DFT results

We ran LAK on r²SCAN geometries on an O atom (bonded to 3 Ga; 2.68 Å from the defect) at interstitial H (charge -1; as H on metal; nearest metals In at 1.8 Å, Ga at 1.9 Å, Ga at 2.3 Å, In at 2.6 Å and Ga at 3.7 Å) in amorphous In-Ga-Zn oxide (In:Ga:Zn = 3:2:1) (remark: such values missed their lab check; a learned potential made the glass; usually not the lowest form at this charge; includes a lasting rearrangement of the glass) and found that its quadrupole coupling C_Q of ¹⁷O is 5.16 MHz.